amorphous Hf2Si2O5N2, one Ar atom, at one cell's bottleneck, in a ring of 4 Hf, 1 Si and 5 O atoms, centred 1.85 Å from the nearest atom of the undisturbed glass, closest contact Ar to Hf 2.42 Å
functional: r²SCAN+rVV10
remark: not checked against measurements; a learned potential made the glass; bonds of the glass change
barrier to permeation (highest point of the easiest path through the glass, relative to the free gas): 4.38 eV
barrier to diffusion (highest point of the easiest path through the glass, relative to the lowest site): 3.54 eV
zero-point correction to the barrier to permeation: 0.04 eV

Si30B8O72 model of borosilicate glass with four B for every 15 Si, one H2O molecule, at one cell's bottleneck, in a ring of 8 Si, 2 B and 10 O atoms, centred 2.24 Å from the nearest atom of the undisturbed glass, closest contact H to O 2.07 Å
functional: r²SCAN on r²SCAN+rVV10 geometries
remark: not checked against measurements; the glass is a bond-switching model
barrier to permeation (highest point of the easiest path through the glass, relative to the free gas): 0.00 eV
barrier to diffusion (highest point of the easiest path through the glass, relative to the lowest site): 0.39 eV

vitreous Na2Si2O5, one Ar atom, at one cell's bottleneck, in a ring of 2 Na, 4 Si and 6 O atoms, centred 2.13 Å from the nearest atom of the undisturbed glass, closest contact Ar to Na 2.53 Å
functional: r²SCAN+rVV10
remark: not checked against measurements; a learned potential made the glass; bonds of the glass change
barrier to permeation (highest point of the easiest path through the glass, relative to the free gas): 1.65 eV
barrier to diffusion (highest point of the easiest path through the glass, relative to the lowest site): 1.38 eV
zero-point correction to the barrier to permeation: 0.03 eV

vitreous MgSiO3, one Ne atom, at one cell's bottleneck, in a ring of 1 Mg, 4 Si and 5 O atoms, centred 1.77 Å from the nearest atom of the undisturbed glass, closest contact Ne to O 2.28 Å
functional: rev-vdW-DF2 on r²SCAN+rVV10 geometries
remark: not checked against measurements; a learned potential made the glass
barrier to permeation (highest point of the easiest path through the glass, relative to the free gas): 1.90 eV
barrier to diffusion (highest point of the easiest path through the glass, relative to the lowest site): 1.83 eV